Calculated properties

r2SCAN for the defects, against the other code's G0W0 band edges predicts that beta-MgMoO4 has a Fermi-level limit for hole doping measured upward from the one-shot GW valence band top of 1.89 eV.
r2SCAN for the defects, against the other code's G0W0 band edges gives corundum-type Mg4Ta2O9 a Fermi-level limit for hole doping measured upward from the one-shot GW valence band top of 2.31 eV and a depth of the n-type pinning level below the G₀W₀ quasiparticle CBM of 0.83 eV.
r2SCAN for the defects, against the other code's G0W0 band edges gives orthorhombic InVO4 a Fermi-level limit for hole doping measured upward from the one-shot GW valence band top of 1.83 eV and a depth of the n-type pinning level below the G₀W₀ quasiparticle CBM of 0.39 eV.
r2SCAN for the defects, against the other code's G0W0 band edges gives wolframite-type MgWO4 (space group P2/c) a Fermi-level limit for hole doping measured upward from the one-shot GW valence band top of 1.85 eV and a depth of the n-type pinning level below the G₀W₀ quasiparticle CBM of 0.16 eV.
r2SCAN for the defects, against the other code's G0W0 band edges predicts that Ruddlesden–Popper Ba3Sn2O7 has a Fermi-level limit for hole doping measured upward from the one-shot GW valence band top of 1.32 eV and a depth of the n-type pinning level below the G₀W₀ quasiparticle CBM of -0.58 eV.
r2SCAN for the defects, against the other code's G0W0 band edges gives ZrO2 (space group Pca21) a Fermi-level limit for hole doping measured upward from the one-shot GW valence band top of 1.39 eV and a depth of the n-type pinning level below the G₀W₀ quasiparticle CBM of 0.05 eV.
r2SCAN+rVV10 for the defects, against the other code's G0W0 band edges predicts that VO(AsO4) (space group P21/c, No. 14) has a Fermi-level limit for hole doping measured upward from the one-shot GW valence band top of 2.00 eV and a depth of the n-type pinning level below the G₀W₀ quasiparticle CBM of -0.49 eV.
r2SCAN for the defects, against the other code's G0W0 band edges predicts that epsilon-Bi2O3 (space group Pccn) has a Fermi-level limit for hole doping measured upward from the one-shot GW valence band top of 1.57 eV and a depth of the n-type pinning level below the G₀W₀ quasiparticle CBM of 0.46 eV.